First-principles data

crystal, space group, system, method, remark, result
cubic Si, Fd-3m, "Hf_i at the undissociated 60° dislocation core, Burgers vector 1/2⟨110⟩, line along ⟨110⟩, glide plane (111), core structure: glide set, with a 5/7 ring and its core atoms paired along the line, one defect per 15.4 Å of line", HSE06 on r²SCAN geometries, not checked against measurements, ε(0/-1) − E_VBM in the bulk 1.10 eV
cubic InP, F-43m, "substitutional Mg on the In site at the In-core 30° Shockley partial, Burgers vector 1/6⟨112⟩, line along ⟨110⟩, glide plane (111), core structure: glide set, with its core atoms paired along the line, one defect per 16.7 Å of line", r²SCAN, "not checked against measurements; includes the potential of a charged line, which depends on the cell", "charge transition level ε(+1/-1) at the dislocation core, relative to the bulk VBM 0.87 eV"
hexagonal CSi, P6_3mc, "interstitial N atom at the C-type core of the Frank partial of vacancy character, 4H polytype, b = 1/4[0001], line direction ⟨11-20⟩, fault plane (0001), lowest-energy core found, one defect every 12.3 Å along the line", r²SCAN, not checked against measurements, "charge transition level ε(+1/0) at the dislocation core, relative to the bulk VBM 1.42 eV; ε(+3/+1) − E_VBM in the bulk 0.35 eV; ε(+1/0) − E_VBM in the bulk 0.55 eV; ε(0/-1) − E_VBM in the bulk 1.71 eV"